First-principles data

When Sb diffusing interstitially in monoclinic zirconium dioxide (space group No. 14) (path: the lowest for long-range travel within one plane, charge -1) is calculated with r2SCAN (remark: a rival form or path lies close; it may have changed its form; not checked against measurements), the migration barrier at a hydrostatic volume change of -1.5% is 1.649 eV, the migration barrier at -2% biaxial strain in the (001) plane is 2.297 eV and the migration barrier at +2% biaxial strain in the (001) plane is 1.710 eV.
When the recoil ejection of HfF from the surface of hydroxylated monoclinic HfO2(001), with 7.6 bridging OH per nm², then modified (OH replaced by F: 0.9 per nm²) (17.99 eV recoil along the outward surface normal applied to HfF as a unit, bridging ligands included, 5 Hf-O and 1 F-Hf surface bonds, Hf 1.75 Å beneath the topmost atom, 1.06 nm² supercell, T = 0 K, single MD trajectory, fragment taken as the kicked atoms with any ligands carried along, less any that detached) is calculated with r2SCAN molecular dynamics (remark: may be off, as the trajectory didn't conserve energy well), the force pulling the departing fragment back (at 13.3 fs) is 6.74 eV/Å, the force pulling the departing fragment back (at 26.8 fs) is 5.49 eV/Å, the force pulling the departing fragment back (at 41.8 fs) is 4.91 eV/Å, the force pulling the departing fragment back (at 58.3 fs) is 4.45 eV/Å, the force pulling the departing fragment back (at 79.3 fs) is 5.76 eV/Å and the force pulling the departing fragment back (at 104.8 fs) is 1.60 eV/Å.